DFT results

GGA-PBEsol run on ScAlGa2N4 (Pm, no. 6), +5.4% [001]/[100] shear strain finished: average nearest-neighbor distance = 1.931 Å, distance from scandium to the closest atom in its first coordination shell = 2.017 Å, maximum distance from Sc to its first-shell neighbors = 2.118 Å
GGA-PBEsol run on MnTe (Cmcm, no. 63), uniaxial strain ∥ [010]: -3%, transverse dimensions constant finished: average nearest-neighbor distance = 2.712 Å, distance from manganese to the closest atom in its first coordination shell = 2.712 Å, maximum distance from Mn to its first-shell neighbors = 2.882 Å